DFT results

When the reaction O-H* + MoCp2H2 → O-MoH2(C5H5)* + CpH (MoCp2H2 = bis(cyclopentadienyl)dihydridomolybdenum) on non-crystalline SiO2 with 4.1 surface OH groups per square nanometer (1.45 nm² periodic slab, gas held at 10 Pa) is calculated with transition-state theory on optB88-vdW//r2SCAN+rVV10 (remark: r2SCAN+rVV10 missed its lab check on sticking probabilities; one patch of a glass that a learned potential made; the adsorbed and transition states count from slightly different forms of the surface; the product can fall back, so it assumes a further step that takes 1 s; the reference surface relaxed to a lower form; the slab has a lower form; with estimated vibrations), the log10 of net reaction events per site per second at 150 °C, disregarding competing reactions is -5.7, the log10 of net reaction events per site per second at 250 °C, disregarding competing reactions is -5.0, the log10 of net reaction events per site per second at 350 °C, disregarding competing reactions is -3.8 and the log10 of net reaction events per site per second at 450 °C, disregarding competing reactions is -2.9.

We ran LAK on r2SCAN geometries on an O atom (neighbours Zn at 1.97 Å (which has 4 O), Zn at 2.02 Å (4 O), Zn at 2.04 Å (4 O), Zn at 2.12 Å (3 O); 2.35 Å from the defect) with the most spin in its sphere at an O vacancy holding two H (charge +1; as two H on metals; the missing O was bonded to 4 Zn; nearest metals Zn at 1.8 Å, Zn at 1.9 Å, Zn at 2.3 Å, Zn at 2.4 Å and Zn at 3.1 Å) in amorphous In-Zn oxide (In:Zn = 1:5) (remark: a learned potential made the glass; the structure isn't a minimum in HSE06; this form is never the stable one in HSE06) and found that its s-orbital spin population in the atom's PAW sphere is 0.005 electrons and its l = 1 projected spin population in the atom's PAW augmentation sphere is 0.152 electrons.

When gaseous SnMeEt (name: ethyl(methyl)tin) is calculated with B2GP-PLYP-D3(BJ)//ωB97X-D3(BJ) (remark: not checked against measurements), the VIE is 7.83 eV, the adiabatic ionization potential is 7.49 eV, the EA_vert is 0.65 eV, the adiabatic electron affinity E_ea is 0.75 eV and the vertical detachment energy (VDE) of the anion is 0.78 eV.

We ran DFT (PBEsol) on polar o-ZrO2 co-doped on the cation sublattice with Y (6.25%) and Ta (6.25%) (epitaxially strained to the (001) plane of the polar phase at -2% biaxial strain, in its own lowest-energy orientation, single Zr28Y2Ta2O64 SQS) (remark: not checked against measurements) and found that its min(a_pc, b_pc, c_pc) is 4.957 Å, its intermediate axis length of the pseudocubic unit cell is 5.155 Å and its longest edge of the pseudocubic cell is 5.279 Å.

When tetrakis(dimethylamido)hafnium adsorbed on a full inhibitor layer of aniline (bound by aniline + OH* → C6H6N* + H2O; 3.6 per nm²), less one molecule per cell, on OH-terminated wz-CoO(0001), 5.7 bridge-bonded OH per nm², a model for cobalt's native oxide (1.40 nm² periodic slab, gas held at 10 Pa) is calculated with transition-state theory on r2SCAN+rVV10 (remark: not checked against measurements; with estimated vibrations), the log10 of the equilibrium fractional coverage by the intact molecule at 250 °C, ignoring reactions is -6.3.

We ran r2SCAN meta-GGA on an O atom (neighbours Ga at 1.86 Å (which has 4 O), In at 2.09 Å (4 O), In at 2.37 Å (6 O), In at 2.43 Å (6 O); 3.34 Å from the defect) at an O vacancy (charge +1; the missing O was bonded to 4 In; nearest metals In at 2.0 Å, In at 2.4 Å, In at 2.6 Å, In at 2.6 Å and Zn at 3.3 Å) in amorphous In-Ga-Zn-O (In:Ga:Zn = 5:1:3) (remark: a learned potential made the glass; it may ionize in a larger cell) and found that its s-orbital spin population in the atom's PAW sphere is 0.006 electrons and its l = 1 projected spin population in the atom's PAW augmentation sphere is 0.057 electrons.

When gaseous SnHI⁺ (doublet, cation of: hydridoiodotin) is calculated with ωB97X-D3(BJ), the d(Sn–H) is 1.734 Å, the d(Sn–I) is 2.554 Å and the bond angle ∠(H–Sn–I) is 117 deg.

We ran r2SCAN-D4//ωB97X-D3(BJ) on gaseous HO2 (name: hydroperoxyl radical) (remark: this method's mean absolute error is over its lab check's limit) and found that its adiabatic electron affinity E_ea is 0.76 eV.

We ran HSE06 on r2SCAN geometries on an In atom (with a share of the trapped electrons; neighbours O at 2.16, 2.21, 2.22 and 2.34 Å; nearest metal In at 2.83 Å; 3.59 Å from the defect) at interstitial H (charge -1; as a hydroxyl; nearest metals Zn at 2.3 Å, In at 2.6 Å, In at 2.7 Å, In at 3.0 Å and In at 3.0 Å) in amorphous In-Ga-Zn-O (In:Ga:Zn = 2:1:1) (remark: such values missed their lab check, which had only other elements; a learned potential made the glass; it may ionize in a larger cell; metals trap two of the electrons, and in HSE06 such forms are almost never as stable as charge +1) and found that its ¹¹⁵In NMR quadrupolar coupling parameter C_Q is -238 MHz and its EFG asymmetry parameter η is 0.53.

When CH adsorbed on the Si-terminated NiSi2(111) surface is calculated with r2SCAN+rVV10//rev-vdW-DF2 (remark: the same calculation in rev-vdW-DF2 missed its lab check), the formation energy relative to CH4(g) and H2(g) is 2.12 eV.

We ran rev-vdW-DF2//r2SCAN+rVV10 on PCl3 adsorbed on p(2×2) asymmetric-dimer structure of clean Si(100) (1.18 nm² supercell) (remark: this method missed its lab check on desorption) and found that its adsorption energy for molecular (undissociated) adsorption, negative if favourable is -0.92 eV.

We ran DD-PBE0 on O vacancy in amorphous In–Ga–Zn–O with a cation ratio In:Ga:Zn of 1:1:2 (number of atoms: 162, sample index: 3) (remark: a learned potential made the glass; not checked against measurements) and found that its E_m (long-range, from the deepest site), q = +2 is 1.69 eV.

When Y_Se point defect in suspended monolayer 1T-PtSe2 is calculated with r2SCAN+rVV10 (remark: depends on the cell's size; the same atoms are lower as another defect; not checked against measurements), the formation energy when neutral (from hcp Y and solid Se) is -0.35 eV.

We ran r2SCAN+rVV10 on one Pd atom on unsupported 1H-MoS2 monolayer at 2% biaxial tensile strain with a closest pair of S vacancies split between the two faces (adsorbed state, relaxed) (remark: this method missed its lab check) and found that its vertical distance from the sheet midplane is 1.97 Å.

When the reaction O-H* + HfCp2Cl2 → O-Hf(C5H5)Cl2* + CpH (with further changes of bonds; HfCp2Cl2 = dichlorobis(cyclopentadienyl)hafnium) on non-crystalline TiO2 with 4.1 surface OH groups per square nanometer (1.46 nm² periodic slab, gas held at 10 Pa) is calculated with transition-state theory on ωB97M-V//r2SCAN+rVV10 (remark: r2SCAN+rVV10 missed its lab check on sticking probabilities; one patch of a glass that a learned potential made; with estimated vibrations), the log10 of the rate constant from the adsorbed state in s⁻¹ at 250 °C is 3.5.

When the gas-phase ion-pair formation e⁻ + TeH(vinyl) → TeH⁻ + C2H3⁺ + e⁻ is calculated with r2SCAN-D4//ωB97X-D3(BJ) (remark: not checked against measurements), the 0 K thermochemical limit for the reaction is 9.18 eV.

When the C2H2 adsorbate on the Ni/Si-terminated NiSi(111) facet is calculated with rev-vdW-DF2 (remark: this method missed its lab check on binding energies), the free energy of adsorption with harmonic vibrational contributions at 200 °C and 10 Pa is -1.51 eV, the free energy of adsorption with harmonic vibrational contributions at 300 °C and 10 Pa is -1.24 eV and the free energy of adsorption with harmonic vibrational contributions at 400 °C and 10 Pa is -0.98 eV.

We ran LAK + Landauer transport on ruthenium on the aluminum sublattice at the asymmetric Σ75 boundary between (3 -4 0) and (2 -11 10) grains of CsCl-type RuAl misoriented by 52.2° (energetically preferred among the arrangements tried, N_antisite/A = 5.99 nm⁻²) (remark: the same calculation in r2SCAN missed its lab check on pure metals' clean boundaries; includes any change in the boundary's own structure; without spin, though a magnetic state lies lower) and found that its additional specific resistance due to the solute is 0.388 fΩ m².

We ran r2SCAN ΔSCF on Al on N's site in wurtzite AlN [P63mc] (charge -2, atom: N with 4 Al at 1.83 to 1.94 Å, 3.3 Å from the defect) (remark: such values missed their lab check) and found that its ΔBE(N 1s) vs. defect-free bulk is -1.33 eV, its initial-state contribution to the N 1s core-level shift relative to the perfect crystal is -1.17 eV and its final-state term of the N 1s CLS (referenced to the defect-free bulk) is -0.16 eV.

When Ti(HCl)(NH) adsorbed on N/Ti-terminated TiN(100) is calculated with rev-vdW-DF2 (remark: this method missed its lab check), the formation energy ΔE_f with respect to solid titanium and gaseous HCl, NH3 and H2 is 0.15 eV.

We ran a mean-field microkinetic model on r2SCAN+rVV10//rev-vdW-DF2 (worse than guessing on published processes) on thermal ALD Ir on Ir(111), pulse sequence IrH(PF3)4 → O2 → CH3OH (doses: 10 Pa for 2 s then 100 Pa for 10 s then 100 Pa for 10 s, with 5 s purges) (remark: this model missed its lab check; self-limited growth; the precursor alone deposits more if its residues can form a compound; growth that counts as self-limited may still rise with the dose) and found that its net growth per cycle (GPC) of Ir at 400 °C is 0.47 atoms/nm².

We ran r2SCAN with HSE06 band edges on a nitrogen dopant on a carbon site (NC) in 3C-silicon carbide [F-43m, No. 216] (best-case growth conditions for incorporation, μ_N = -2.23 eV and μ_C = -0.59 eV with the elemental standard states as zero) (remark: not checked against measurements) and found that its E_form at the VBM (q = +1) is -1.24 eV and its defect formation energy at mid-gap is -0.13 eV.

We ran r2SCAN + Landauer transport on the N-doped bcc Mo Σ75 (3 -4 0)/(2 -11 10) 52.2° asymmetric GB (lowest-energy solute arrangement identified, 1.34 per nm²) (remark: this method missed its lab check on pure metals' clean boundaries) and found that its additional specific resistance due to the solute is 0.062 fΩ m², its resistance-area product is 1.01 fΩ m², its electron reflection coefficient R (mean), (3 -4 0) side incidence is 54.6 %, its electron reflection coefficient R (mean), (2 -11 10) side incidence is 53.9 % and its Landauer conductance per unit area is 0.5389 ×10¹⁵ S/m².

When (dimethylamino)trimethylsilane adsorbed on hydroxylated (0001) surface of hexagonal La2O3 with 10.0 OH groups per nm² (1.20 nm² supercell) is calculated with HSE06-D3(BJ)//r2SCAN+rVV10 (remark: not checked against measurements; the slab has a lower form; the surface has many forms, and lower ones may exist), the adsorption energy for molecular (undissociated) adsorption, negative if favourable is -0.97 eV.

When the gas-phase dissociation BCl2(NSi2H6)⁻ → BCl(NSi2H6)⁻ (rearranged) + Cl is calculated with ωB97M-V//ωB97X-D3(BJ) (remark: not checked against measurements; the ion is at best metastable), the D(0 K) is 2.47 eV.

We ran r2SCAN on HSE06 geometries on a vacancy of Ga next to interstitial H in wurtzite GaN [P63mc] (charge +1, spin 3/2, about Cs symmetry, nucleus: N with 3 Ga at 1.94 to 1.95 Å, with the most spin, mean of 3 alike) (remark: a state with opposed spins is lower; the ground state is unsure) and found that its ¹⁴N nuclear quadrupole coupling constant is 4.18 MHz and its site spin magnetisation (Voronoi-cell integration) is 0.821 electrons.

We ran r2SCAN+rVV10 on the reaction Hf(NMe2)4 → Hf(NMe2)3* + NMe2* (dissociative adsorption) on clean (0001) face of β-Si3N4 (1.50 nm² surface cell) (remark: other bonds change too) and found that its change in the product's energy relative to the separated reactants on including ZPE is 0.09 eV.

We ran HSE06 ΔSCF on a Si atom (bonded to 4 Si at 2.35 to 2.40 Å; 1.6 Å into the Si from the Si/SiO2 interface at the channel's upper face) in a stack of HfO2/nitrided-SiO2 gate stack on Si(001) (remark: atoms' shifts narrowly missed their lab check; one small model of the interface; the frozen core made Si's shifts 12% too large in test molecules) and found that its ΔE_B(Si 2p) referenced to the average line position inside the silicon is -0.04 eV.

When Ti(CH2)(CH3)* → Ti(CH3)* + CH2* on Al-terminated Al3Ti(110) is calculated with RPBE//rev-vdW-DF2 (remark: the saddle has no imaginary mode on a rigid slab), the intrinsic activation energy of the surface step, from the adsorbed reactant is 0.79 eV.

We ran RPBE//rev-vdW-DF2 on CH3N(CH2)CH2CN(CH3)CH3/Ni(111) (remark: the same calculation in rev-vdW-DF2 missed its lab check) and found that its formation energy taking CH4(g), NH3(g) and H2(g) as reference states is 8.71 eV.

When tetragonal P42/nmc Hf0.5Zr0.5O2 with Er substituting 12.5% of the cation sites and charge-compensating vacancies on 3.12% of the O sites (σ = 0, single SQS configuration, Hf14Zr14Er4O62) is calculated with r2SCAN meta-GGA (remark: the same calculation in r2SCAN+rVV10 missed its lab check), the total energy difference with respect to the polar Pca2_1 polymorph is -6.0 meV per formula unit.

We ran transition-state theory on PBE0-D3(BJ) on the gas-phase reaction Sn(NMe2)4 → SnH(NMe2)3 + MeN=CH2 (remark: not checked against measurements) and found that its log10[k∞(200 °C)/s⁻¹] is -11.1, its log10[k∞(300 °C)/s⁻¹] is -6.7 and its log10[k∞(400 °C)/s⁻¹] is -3.6.